The etch step (*Si)2GeCl2 + HCl(g) → (*Si)GeCl3 + *SiH (HCl breaking the Ge-Si back bond; once the site has reacted with 1 Cl2; Ge in place of the reacting Si atom) on Si(100)-(2×1), with one Cl on each dimer atom (1.18 nm² cell) was studied in transition-state theory on HSE06-D3(BJ)//r²SCAN+rVV10 with a ωB97M-V cluster correction (remark: r2SCAN+rVV10 missed its lab check on barriers; a lower path may exist; includes the strain of a crowded layer), where its lg(r/s⁻¹) per free surface site at 25 °C, starting from the gas at a pressure of 1 Torr equals -26.5, its lg(r/s⁻¹) per free surface site at 250 °C, starting from the gas at a pressure of 1 Torr equals -14.1, its lg(r/s⁻¹) per free surface site at 600 °C, starting from the gas at a pressure of 1 Torr equals -7.3, its log10 of the first-order rate constant in s⁻¹ for reaction of the adsorbed reactant at 25 °C equals -21.5, its log10 of the first-order rate constant in s⁻¹ for reaction of the adsorbed reactant at 250 °C equals -7.6 and its log10 of the first-order rate constant in s⁻¹ for reaction of the adsorbed reactant at 600 °C equals -0.2.
an unsupported 8-cation-layer (101) slab cleaved from ferroelectric o-Hf0.5Zr0.5O2 (Pca21) (+1.5% in-plane biaxial strain, no adsorbates, polar axis along [001], Hf and Zr on alternating planes) was studied in HSE06 on r²SCAN+rVV10 geometries (remark: not checked against measurements; it may have no barrier to the lower form; only metastable; the k-mesh can miss a band edge), where its ionization potential (IP) on the positive-polarization side equals 5.65 eV, its IP on the negative side of the polarization equals 7.39 eV, its χ (P⁺ surface) equals 1.54 eV, its χ (P⁻ surface) equals 3.28 eV and its calculated E_gap (counting any surface states) equals 4.11 eV.
Within B3LYP-D4/C-PCM, the third transition state in the aqueous cleavage of the Ge-Ge bond of GeH2F-GeH3 (a cluster model of germanium) by OH⁻ (3 further explicit waters, etchant at 1 mol/L, associative path; at this point: H transfer) is found to have a distance between the central Ge and the leaving Ge of 4.149 angstrom and an imaginary frequency (absolute value) of 1360 cm⁻¹.
Within r²SCAN+rVV10, AlN in the NaCl (B1) structure containing 16.7% magnesium and 8.33% tantalum on the metal sites (zero stress, one Al36Mg8Ta4N48 special quasirandom structure (SQS)) is found to have an effective CN of N of 5.8 and a mean bond length around N of 2.053 angstrom.
Within CCSD(T)//PBE0-D3(BJ), the gas-phase reaction Y(OMe)3 → YH(OMe)2 + HCHO (remark: not checked against measurements) is found to have an enthalpy change of the reaction at 298 K of 263.0 kJ mol⁻¹.
Within DFT (r2SCAN), an osmium-on-zirconium substitution in monoclinic ZrO2 (P21/c) (overall spin moment 2 μB when the defect charge is 0, 1 μB when it is -1) (remark: the host also self-traps holes; such energies were too low in their lab check) is found to have a vertical PL energy, valence band hole captured by the defect at q = -1 of 2.14 eV and a vertical excitation energy from the VBM to the defect level, initial charge state 0 of 3.61 eV.
Within CCSD(T) with measured sublimation enthalpies and rev-vdW-DF2's formation energy of the solid, the reaction Ni(dmap)2(g) + 3 SiH2Cl2(g) → NiSi2(s) + CH3N(CH3)CH2C(CH3)O(g) + CH3NCH2(g) + SiCl2(g) + 3/2 C2H2(g) + 5/2 H2(g) + 4 HCl(g) + H2O(g) (dmap: 1-dimethylamino-2-propoxide) is found to have a heat of reaction at 298 K (ΔH) of 8.27 eV.
The etch step (*O)2SiF2 + ClF3(g) → (*O)SiF3 + *OClF2 (ClF3 breaking the Si-O back bond; once the site has reacted with 1 HF) on α-cristobalite SiO2(101) with 4.9 F per nm² (1.63 nm² cell) was studied in RPBE//r²SCAN+rVV10 (remark: not checked against measurements; other bonds change too), where its energy change on forming the product from the separated reactants equals 0.57 eV.
Ir(MeCp)(chd) adsorbed on Ir(111) precovered with 1.2 (MeCp) per nm² (1.61 nm² cell, chd: 1,3-cyclohexadiene) was studied in rev-vdW-DF2, where its length of the longest Ir-C bond within the adsorbed species equals 2.27 angstrom and its maximum C-C bond length within the adsorbate equals 1.54 angstrom.
Within DFT (r2SCAN), an H at an O vacancy site in amorphous Ga Zn oxide with Ga and Zn in the atomic ratio 2:1 (Ga–H–Ga bridge in charge state -1, bonds of 1.65 and 1.90 Å, min. H···O separation 2.45 Å) (remark: a learned potential made the glass; this method's wavenumbers just missed their lab check) is found to have a highest harmonic wavenumber of H of 1574 cm⁻¹ and a Bader charge of H of -0.47 e.
Within CCSD(T)//ωB97X-D3(BJ), vapor-phase CH2=CHCN splitting into neutral CH2CCN and H fragments (parent molecule: acrylonitrile) (remark: not checked against measurements) is found to have a bond dissociation energy (BDE) at 0 K of 4.53 eV.
an N vacancy in a TiN(001)/amorphous SiO2/TiN(001) stack with 1.7 more O per nm² (N = 8.6×10¹³ cm⁻², inside the electrode at 4.2 Å from interface 1, first shell of 6 Ti) was studied in hybrid DFT (HSE06) (remark: one site in one model; not checked against measurements), where its defect formation energy at the electrode Fermi level, referenced to N2 molecules equals 2.74 eV.
Within RPBE//rev-vdW-DF2, a CH3C adsorbate layer on Si-terminated IrSi(011), indexed with b < a < c (simulation cell of 1.57 nm² in the surface plane) (remark: not checked against measurements; the surface itself rearranges) is found to have a mean energy of formation per adsorbate from CH4(g) and H2(g) at 3.8 per nm² of 2.86 eV, a mean energy of formation per adsorbate from CH4(g) and H2(g) at 5.1 per nm² of 2.84 eV, a mean energy of formation per adsorbate from CH4(g) and H2(g) at 6.4 per nm² of 2.87 eV, a mean energy of formation per adsorbate from CH4(g) and H2(g) at 7.6 per nm² of 3.14 eV, a mean energy of formation per adsorbate from CH4(g) and H2(g) at 8.9 per nm² of 3.36 eV and a mean energy of formation per adsorbate from CH4(g) and H2(g) at 9.5 per nm² of 3.54 eV.
Within rev-vdW-DF2, CHC(C)O adsorbed on the Mo(111) surface is found to have a q_ads (Bader) of -2.21 e, an adsorption-induced work function change at a coverage of one adsorbate per 1.2 nm² of 0.02 eV and a highest harmonic vibrational frequency of the adsorbate of 2990 cm⁻¹.
CH3CH(CH3)NCHCHNC(CH3)CH3(ads) → CH3CH(CH3)NCHCHNC(CH2)CH3(ads) + H(ads) on NiSi(111) with mixed Ni/Si termination was studied in harmonic transition-state theory on RPBE//rev-vdW-DF2, where its 300 °C reverse rate constant per site at unit coverages, log10(k/s⁻¹) equals -0.3.
Ru(OH)* → RuO* + H* on the Al-terminated RuAl(100) surface was studied in harmonic transition-state theory on r²SCAN+rVV10//rev-vdW-DF2 (remark: the same calculation in rev-vdW-DF2 missed its lab check on barriers), where its decadic logarithm of the forward rate coefficient in s⁻¹ at 200 °C equals 2.7, its decadic logarithm of the forward rate coefficient in s⁻¹ at 300 °C equals 4.2, its decadic logarithm of the forward rate coefficient in s⁻¹ at 400 °C equals 5.3 and its 300 °C reverse rate constant per site at unit coverages, log10(k/s⁻¹) equals 5.6.